DFT results

When Au2Al (P21/m) is calculated with DFT-PBEsol, the average of the 12 shortest interatomic distances from the Au site is 2.935 angstrom.
We ran DFT-PBEsol on MgMn3SeTe3 (C2) and found that its atomic volume is 28.2 Å3/atom.
We ran optB88-vdW on hexagonal OsB and found that its calculated energy band gap is 0.00 eV.
When trigonal S (P3$_2$21, trigonal) is calculated with HSE06+D3 (remark: doubtful: the cells may differ in a second way, such as a distortion that only some of them made, so their differences needn't come from the stated change), the minimum optical phonon frequency ω$_{min}$ at the Γ point (imaginary modes negative) is 23.74 cm-1.
We ran DFT (LDA) on trigonal Sr$_3$As$_2$ (P-3m1, trigonal) and found that its formation energy is -1.15 eV per atom. As measured, Sr3As2 (phase not stated) has a formation enthalpy of -147.3 kcal/mol (298 K).
We ran DFT-PBEsol on hexagonal TiAg$_2$Ga (P6$_3$/mmc, hexagonal) and found that its density of states within about 0.2 eV of the Fermi energy is 0.635 states/eV per atom, its Hill shear modulus is 41.47 GPa, its modulus of elasticity (Hill average) is 111.8 GPa, its elastic stiffness c11 is 181.9 GPa, its elastic stiffness c12 is 112.9 GPa and its elastic stiffness c13 is 76.73 GPa.
We ran DFT-HSE06 on tetragonal Pd$_2$CoAu (P4/mmm, tetragonal) and found that its minimum optical phonon frequency ω$_{min}$ at the Γ point (imaginary modes negative) is 88.65 cm-1.
When tetragonal Mo$_7$Ir (I4/mmm, tetragonal) is calculated with DFT-HSE06, the atomic volume is 15.2 Å3/atom.
We ran DFT-PBEsol on cubic Sc$_3$TaO (Pm-3m, cubic) and found that its formation energy is -1.09 eV per atom.
We ran DFT-r2SCAN on SnSiO4 (Cmmm) (+1% uniaxial strain along [001]) and found that its atomic volume is 9.9 Å3/atom.
We ran DFT-r2SCAN on tetragonal HfSc$_3$Ta$_4$Ga$_4$ (I4mm, tetragonal) (-4.5% [100] uniaxial strain) and found that its atomic volume is 18.6 Å3/atom.
We ran rSCAN on Ni2Au (I4/mmm) and found that its magnetization M is 0.44 Bohr magnetons per atom.
When cubic Ir$_2$CuAl (Fm-3m, cubic) is calculated with r2SCAN-L, the density of states within about 0.2 eV of the Fermi energy is 0.946 states/eV per atom and the mean carrier speed at the Fermi energy is 3.870 10⁵ m/s.
We ran HISS on cubic RuNiMgGa (F-43m, cubic) (at the lattice parameters of RuNiZnGa) and found that its calculated energy band gap is 0.00 eV.
When hexagonal diamond Si is calculated with WC, the calculated min. direct gap is 0.968 eV. Experimentally, Si (phase not stated) has a smallest direct gap of 3.4 eV (4.2 K, at Γ point).
When ZrW3O8 (P1) is calculated with DFT-r2SCAN, the density of states within about 0.4 eV of the Fermi energy is 0.348 states/eV per atom.
When orthorhombic ZrMoS$_4$ (Pmmn, orthorhombic) is calculated with r2SCAN+rVV10, the formation energy is -1.24 eV per atom.
When L12 Ni$_3$In is calculated with MACE-MPA-0 (machine-learned potential) (remark: without LO-TO splitting), the top zone-centre optical mode is 231 cm-1.
We ran OFR2 on orthorhombic Mn$_5$Si (Cmmm, orthorhombic) (P = 2 GPa) and found that its magnetization M is 0.53 Bohr magnetons per atom.
We ran rVV10 on tetragonal NiCoS$_2$ (P-4m2, tetragonal) (+0.5% [100] uniaxial strain) and found that its magnetization M is 0.00 Bohr magnetons per atom.
We ran DFT-PBEsol on tetragonal KCuAl$_2$Se$_4$ (I-4, tetragonal) and found that its average electron effective mass is 0.15 mₑ.
We ran sX-LDA on Ag2InBS4 (I-4) (+3% biaxial strain in the (001) plane) and found that its calculated min. direct gap is 2.087 eV.
We ran DFT-r2SCAN on orthorhombic ordered AgGe$_{0.5}$Si$_{0.5}$Se$_2$ (Fmm2, orthorhombic) and found that its crystal density is 5.272 g/cm³, its mean nearest-neighbor separation is 2.414 angstrom, its unit-cell parameter a is 7.482 angstrom, its unit-cell parameter b is 9.207 angstrom, its unit-cell edge length c is 11.57 angstrom and its average of the 4 shortest interatomic distances from the Se site is 2.582 angstrom.
We ran DFT-r2SCAN on orthorhombic YScO$_3$ (Imma, orthorhombic) (P = 5 GPa) and found that its minimum optical phonon frequency ω$_{min}$ at the Γ point (imaginary modes negative) is -108.2 cm-1, its average high-frequency dielectric constant is 4.359 and its orientationally averaged refractive index in the long-wavelength limit is 2.088.
When orthorhombic CoCuTi$_2$ (Imm2, orthorhombic) is calculated with DFT-r2SCAN, the atomic volume is 13.6 Å3/atom.
When tetragonal ordered Mg$_{0.5}$Zn$_{0.5}$SnAs$_2$ (I-4, tetragonal) (+2% biaxial strain parallel to (100), zero out-of-plane strain) is calculated with DFT (LDA), the ΔE vs. the undeformed cell is 7.966 meV per atom and the direction-averaged in-plane stress σ$_{ip}$ (positive for tension) is 2.318 GPa.
We ran DFT-r2SCAN on rhombohedral ordered Mg$_{0.5}$Zn$_{0.5}$Te (R3m, rhombohedral) (+1.5% biaxial strain parallel to (0001), zero out-of-plane strain) and found that its ΔE vs. the undeformed cell is 4.116 meV per atom and its direction-averaged in-plane stress σ$_{ip}$ (positive for tension) is 1.411 GPa.
When AlSb is calculated with AM05, the calculated min. direct gap is 1.462 eV. In the lab, AlSb (F-43m) shows a smallest direct gap of 2.22 eV (300 K).
We ran DFT-HSE06 on hexagonal Hf$_2$GaN (P6$_3$/mmc, hexagonal) (+0.5% [1-100] uniaxial strain) and found that its density of states within about 0.2 eV of the Fermi energy is 0.264 states/eV per atom, its ΔE vs. the undeformed cell is 0.312 meV per atom and its tension-positive uniaxial stress is 1.317 GPa.
When orthorhombic NbRuRhPt (Pmmm, orthorhombic) is calculated with PET-OMat-S (machine-learned potential) (remark: without LO-TO splitting), the top zone-centre optical mode is 196 cm-1.
We ran DFT-r2SCAN on orthorhombic BaLaSi$_2$ (Cmcm, orthorhombic) and found that its unit-cell parameter a is 4.667 angstrom, its unit-cell parameter b is 14.85 angstrom, its unit-cell edge length c is 6.753 angstrom, its crystal density is 4.719 g/cm³ and its mean nearest-neighbor separation is 2.881 angstrom.
We ran DFT-PBEsol on tetragonal PtNiSi (P4$_2$/mmc, tetragonal) and found that its B$_0$ is 207 GPa.